First-principles data

SrCu2Ga2 [I4/mmm]
functional: r2SCAN
formation energy per atom: -0.27 eV/atom

Mg₄FrP₃ [P4/mmm, tetragonal]
functional: r²SCAN+rVV10
formation energy per atom: -0.80 eV/atom